Simulation summary

We ran PBEsol on PtRhNb6 [Pm-3] and found that its v_L (polycrystal) is 5.678 km/s, its shear sound speed (polycrystalline) is 2.907 km/s and its elastic-constant Debye temperature T_D is 379.0 K. When HfNb3P4 [Pm-3m] is calculated with PET-OMAD-S (machine-learned potential), the v_L (polycrystal) is 5.672 km/s, the shear sound speed (polycrystalline) is 2.712 km/s and the elastic-constant Debye temperature T_D is 358.3 K. We ran MACE-MPA-0 (machine-learned potential) on KYRuH6 [F-43m] and found that its v_L (polycrystal) is 5.091 km/s, its shear sound speed (polycrystalline) is 2.825 km/s and its elastic-constant Debye temperature T_D is 423.5 K. We ran PET-OMAD-S (machine-learned potential) on KTaO3 [Pm-3m] (started as Pm-3m) and found that its v_L (polycrystal) is 7.081 km/s, its shear sound speed (polycrystalline) is 4.129 km/s and its elastic-constant Debye temperature T_D is 585.0 K. In the lab, it shows a Debye temperature of 594 K (cubic perovskite, from elastic constants). When Ga4AuCuLa6 [I4/mmm] is calculated with HSE06, the v_L (polycrystal) is 3.573 km/s, the shear sound speed (polycrystalline) is 1.933 km/s and the elastic-constant Debye temperature T_D is 214.8 K. When rock-salt NaBr [Fm-3m] is calculated with PET-OMAD-S (machine-learned potential), the v_L (polycrystal) is 3.369 km/s, the shear sound speed (polycrystalline) is 1.940 km/s and the elastic-constant Debye temperature T_D is 216.2 K. Experimentally, it has a longitudinal speed of sound of 3.33 km/s (rock salt, 300 K, Hill average of single-crystal elastic constants, ultrasonic pulse), a transverse speed of sound of 1.928 km/s (rock salt, 298 K, Hill average of single-crystal elastic constants, ultrasonic pulse) and a Debye temperature of 213.4 K (rock salt, 298 K, from elastic constants, Hill average of room-temperature elastic constants). When AuAg3Sr4P2Sb2 [Imm2] is calculated with PBEsol, the v_L (polycrystal) is 3.912 km/s, the shear sound speed (polycrystalline) is 2.236 km/s and the elastic-constant Debye temperature T_D is 252.8 K. When SrBa5Se2Te4 [C2/m] is calculated with PBEsol, the v_L (polycrystal) is 3.438 km/s, the shear sound speed (polycrystalline) is 1.954 km/s and the elastic-constant Debye temperature T_D is 191.3 K. We ran PBEsol on Zr4Rh4AsP3 [P-43m] and found that its v_L (polycrystal) is 5.854 km/s, its shear sound speed (polycrystalline) is 2.897 km/s and its elastic-constant Debye temperature T_D is 372.7 K. When IrW7 [Pm-3] is calculated with PBEsol, the v_L (polycrystal) is 5.196 km/s, the shear sound speed (polycrystalline) is 2.785 km/s and the elastic-constant Debye temperature T_D is 370.5 K. We ran PBEsol on SnSi5C6 [Pmm2] and found that its v_L (polycrystal) is 10.11 km/s, its shear sound speed (polycrystalline) is 6.282 km/s and its elastic-constant Debye temperature T_D is 922.9 K. When GaIn3N4 [Cm] is calculated with PET-OMAD-S (machine-learned potential), the v_L (polycrystal) is 5.646 km/s, the shear sound speed (polycrystalline) is 2.931 km/s and the elastic-constant Debye temperature T_D is 401.1 K.